Simulation summary

crystal	functional	q_Hirshfeld(Ta) in product 1 [e]	new Ge–Cl bond length in the second product [Å]	Mayer bond order of the new Ge-Cl bond in the second product	Hirshfeld charge of the germanium atom in the second product [e]
the gas-phase abstraction TaCl5 + GeH3 → TaCl4 + GeH3Cl	ωB97X-D3(BJ)	0.54	2.15	1.01	0.33